Task: estimate the r2SCANh result for InAl$_{3}$As$_{2}$Sb$_{2}$ (Cm).
Answer: calculated band gap 1.39 eV

Task: estimate the r²SCAN result for Rh3Ni (Fmmm).
Answer: calculated band gap 0.00 eV

Q: What does HSE give for the (11-20) facet of YbPt$_{2}$B (P6$_{2}$22) (6.2 Å thick film)?
A: The calculated band gap is 0.00 eV.

Task: estimate the PBEsol+DMFT result for Rh$_{6}$CoCuGa$_{8}$ (I4/mmm).
Answer: calculated band gap 0.00 eV

Task: estimate the HISS result for the (110) surface of W3RuIr2 (P4/mmm) (7.8 Å film).
Answer: calculated band gap 0.00 eV

Task: estimate the GGA-PBEsol result for the (100) facet of Ag$_{3}$Sn (I4/mmm) (4.2 Å thick film).
Answer: calculated band gap 0.00 eV
Experimentally, bulk Ag3Sn (Pmmn) has a band gap of 0 eV (a metal, no gap).

Task: estimate the HSE result for CoAgSb2 (P-3m1).
Answer: calculated band gap 0.00 eV

Q: What does r2SCAN+D4 give for Cs2Cd2OSe2 (C2/m)?
A: The calculated band gap is 2.04 eV.

Q: What does r²SCAN give for MoRu$_{3}$ (Cmcm)?
A: The calculated band gap is 0.00 eV.

Task: estimate the HSE result for V$_{3}$C$_{2}$ (P4/mbm).
Answer: calculated band gap 0.00 eV

Task: estimate the r2SCAN+D3(BJ) result for the (010) facet of Rb$_{2}$PdO$_{2}$ (Cmc2$_{1}$) (5.6 Å thick film).
Answer: calculated band gap 0.76 eV

Task: estimate the HSEsol+SOC result for the (010) facet of LuYO$_{4}$ (Cm) (5.4 Å thick film).
Answer: calculated band gap 3.50 eV

Task: estimate the rVV10 result for AgAl$_{3}$In$_{2}$Se$_{8}$ (P-4).
Answer: calculated band gap 0.56 eV

Task: estimate the PBEsol+DMFT result for the (100) facet of BaCaCuO$_{3}$ (C2/m) (12.4 Å thick film).
Answer: calculated band gap 0.00 eV

Q: What does HSE give for Nb2CrMo3 (R-3m)?
A: The calculated band gap is 0.00 eV.

Q: What does GGA-PBEsol give for Nb$_{3}$Rh$_{7}$ (C2/m)?
A: The calculated band gap is 0.00 eV.

Task: estimate the PBEsol+SOC result for the (100) facet of ThCr2Si2-type NpFe$_{2}$Ge$_{2}$ (4.0 Å thick film) (remark: doubtful).
Answer: calculated band gap 0.00 eV

Task: estimate the SOGGA11 result for Ga$_{2}$Sc$_{3}$InN$_{6}$ (P1).
Answer: calculated band gap 2.41 eV

Task: estimate the HSE result for a sheet of CoSeBr (C2/m) (2 layers).
Answer: calculated band gap 2.09 eV

Q: What does B3LYP give for CaCu2O2 (I41/amd)?
A: The calculated band gap is 3.34 eV.

Task: estimate the HSEsol result for a (11-20) surface slab of HgZn$_{2}$S$_{3}$ (ca. 8 Å thick, in the ordered crystal's own setting, outermost S sites occupied by Se).
Answer: calculated band gap 2.60 eV

Task: estimate the HSEsol result for the (11-20) surface of CdInSbSe (R3m) (6.7 Å film).
Answer: calculated band gap 1.57 eV

Q: What does HISS give for the (001) facet of Ti$_{5}$TaRu$_{6}$ (Immm) (13.0 Å thick film)?
A: The calculated band gap is 0.00 eV.

Q: What does HSE12 give for V$_{4}$MoPt$_{5}$ (P4/mmm)?
A: The calculated band gap is 0.00 eV.